Task: estimate the LAK on r²SCAN geometries result for a Ga atom (bonded to 5 O at 1.86 to 2.09 Å) in a-In–Ga–Zn–O with cation ratio In:Ga:Zn = 1:4:1 (pristine structure from quench run 6) (remark: such values missed their lab check; a learned potential made the glass).
Answer: quadrupole coupling C_Q of ⁷¹Ga 20.2 MHz

Task: estimate the harmonic transition-state theory on RPBE//rev-vdW-DF2 result for the reaction AlH3(N(CH3)3)* → AlH2(N(CH3)3)* + H* on Al-terminated Al3Ti(110) precovered with 7.1 CH3 per nm² (cell cross-section 1.4 nm^2) (remark: an adsorbed state may be short-lived; the layer has a lower arrangement that the search missed; the layer rearranges into a higher form than its reference, and a lower one may exist; the search may have missed a lower arrangement of the layer; the layer is metastable; may be too fast, as any rise to the separated fragments isn't counted; the reactant is unbound in this method, so this means little).
Answer: log10 of the forward rate constant in s⁻¹ (200 °C) 9.9, log10 of the forward rate constant in s⁻¹ (300 °C) 10.4 and log10 of the forward rate constant in s⁻¹ (400 °C) 10.8

Q: What does DFT (r2SCAN) give for near-interface N_O in an a-Al2O3/a-InGaZn4O7 stack (layer: amorphous InGaZn4O7, distance from interface 1: 2.2 Å, bonded atoms: 4 Zn) (remark: one site in one model; the same calculation in HSE06 missed its lab check)?
A: The effective correlation energy U (charge 0) is 0.95 eV.

Task: estimate the r²SCAN+rVV10 result for substitutional Ag on the As site (Ag_As) in alpha-As2Se3 (4e position, CN = 3 (Se), average neighbour distance 2.42 Å) (remark: the spin is unsure).
Answer: unpaired electrons (charge +2) 0.0, unpaired electrons (charge 0) 0.0, unpaired electrons (charge -1) 1, unpaired electrons (charge -2) 0.0 and local moment on the Ag atom (charge -1, in its PAW sphere) 0.13 μB

Task: estimate the r²SCAN with semicore states result for an O atom (bonded to 2 Ga and 1 Zn at 1.88 to 2.01 Å) in a-In–Ga–Zn–O with cation ratio In:Ga:Zn = 1:2:1 (pristine structure from quench run 8) (remark: such values missed their lab check; a learned potential made the glass).
Answer: quadrupole coupling C_Q of ¹⁷O 4.91 MHz

Q: What does PBEsol ΔSCF on r²SCAN+rVV10 geometries give for a C atom (bonded to H and 2 C, and to 2 Ru of the surface) of intact adsorbed ZrCp(NMe2)3 on bare Ru(0001) (coverage 0.99 per nm²) (remark: its lab check passed, but had no case like this; partly dissociated, with a bond stretched by over 18%)?
A: The core-level C 1s binding energy (from the Fermi level, calibrated to one measured line) is 284.49 eV.

Q: What does r²SCAN+rVV10//rev-vdW-DF2 give for the reaction Rh(C2H4)2(acac)* → Rh(CH3C(O)CHC(CH2)O)(C2H4)2* + H* on Rh(211) precovered with 7.3 CO per nm² (1.78 nm² cell, acac: acetylacetonate) (remark: the same calculation in rev-vdW-DF2 missed its lab check on clean surfaces' barriers; the slab's lower magnetic state isn't used)?
A: The activation barrier from the adsorbed reactant is 0.32 eV and the energy of the transition state relative to the gas-phase reactant is -1.78 eV.

Task: estimate the ωB97M-V/SMD//B3LYP-D4 result for the second transition state in the aqueous oxidation of the Si-Si bond of SiH(OH)2-SiH3 (a cluster model of silicon) by H2O2 with HCl (3 further explicit waters, etchant at 1 mol/L, its parts already together, multistep oxidation; at this point: Si-O forms, Si-Si breaks, O-O breaks and H transfer).
Answer: Si-Si Wiberg bond order (bond to the leaving group) 0.67, intrinsic atomic orbital charge on the central Si 1.35 e and intrinsic atomic orbital charge on the leaving Si 0.30 e

Q: What does PBEsol ΔSCF on HSE06 geometries give for an N atom (bonded to 1 N at 1.26 Å and 2 Ga at 2.02 to 2.08 Å; 1.6 Å from the defect's centre; 5.7 Å into the GaN from the interface at the N face (000-1) of GaN) at a Ga vacancy (charge +3; 4.2 Å into the GaN from the interface at the N face (000-1) of GaN) in a stack of GaN(0001) with an overlayer of Al2O3 (remark: atoms' shifts narrowly missed their lab check; one small model of the interface; the glass has partly ordered; atoms move off their sites)?
A: The final-state (screening) part of the N 1s shift (relative to the mean line inside the GaN without the defect) is -0.23 eV.

Q: What does ωB97M-V on a saddle from the learned potential OrbMol-v2 give for the gas-phase abstraction Ru(C2H5)Cp(CO)2 + O → Ru(CH3CH)Cp(CO)2 + OH (remark: not checked against measurements; DFT didn't confirm this saddle)?
A: The transition-state electronic energy relative to the separated reactants (triplet path, step 2 of 2) is -23.2 kJ/mol.

Task: estimate the HSE06 on r²SCAN geometries result for an O atom (bonded to 3 Ga; 2.58 Å from the defect) at interstitial H (charge -1; as H on metal; nearest metals Zn at 1.7 Å, Ga at 1.7 Å, Ga at 2.6 Å, Ga at 2.6 Å and Ga at 3.3 Å) in non-crystalline Ga-Zn oxide of metal composition Ga:Zn = 5:1 (remark: such values missed their lab check; a learned potential made the glass; usually not the lowest form at this charge).
Answer: quadrupole coupling C_Q of ¹⁷O 6.77 MHz

Q: What does DFT (r2SCAN) give for an O atom (bonded to 1 In, 1 Ga and 1 Zn; 3.24 Å from the defect) at interstitial H (charge -1; as H on metal; nearest metals Zn at 1.7 Å, Ga at 2.0 Å, Zn at 2.0 Å, Ga at 3.1 Å and Zn at 3.2 Å) in a-In–Ga–Zn–O with cation ratio In:Ga:Zn = 2:1:2 (remark: not checked against measurements; a learned potential made the glass; usually not the lowest form at this charge; without the cell's charged background, about 0.2 eV higher per unit of positive charge; with the core hole its sign may differ)?
A: The initial-state O 1s binding-energy shift (relative to its element's mean in the defect-free film) is -0.23 eV and the initial-state O 1s binding-energy shift (relative to the same atom without the defect) is 0.16 eV.

Q: What does DFT (r2SCAN) give for an As dangling bond (back-bonded to two Ga and one In) near the Al2O3/In0.5Ga0.5As(110) interface (1.0 Å into the In0.5Ga0.5As from interface 1, the upper (110) face of In0.5Ga0.5As against Al2O3, total charge 0, reaction: As• + H2O → As-OH + H) (remark: one path at one site in one model; the released atom ends up bonded, not free; an end point may not be fully relaxed; not checked against measurements)?
A: The energy of the final state relative to the neutral dangling bond alone and H2O in the gas is 1.00 eV.

Q: What does BEEF-vdW on rev-vdW-DF2 geometries give for an ordered monolayer of the thiol C6HF5S (R-SH → RS* + ½ H2, R = pentafluorophenyl) on Mo(110) (clean surface) (remark: not checked against measurements; a small difference, which magnifies errors; at one density or more, a packing with broken molecules is lower, so the layer may not last)?
A: The reaction energy per added molecule (on going from 2.86 to 3.58 per nm², negative if favourable) is -3.3 eV.

Task: estimate the PBEsol on r²SCAN geometries result for germanium interstitial in amorphous Ru50Zr50 (seeded in the largest open-volume sites and relaxed, site-averaged) (remark: not checked against measurements; a learned potential made the glass).
Answer: solution energy (against bulk Ge) -1.26 eV and solution energy at the easiest hop's saddle (against bulk Ge) -0.09 eV

Task: estimate the PBEsol on HSE06 geometries result for the N-Sc pair (N_i–Sc_Ga) in α-GaN (charge +2, spin 1/2, about Cs symmetry, nucleus: Ga with 4 N at 1.94 to 1.96 Å, 3.57 Å from the atom with the most spin).
Answer: quadrupole coupling eQVzz/h of ⁶⁹Ga -4.72 MHz and net spin on the atom (in its Voronoi cell) 0.000 electrons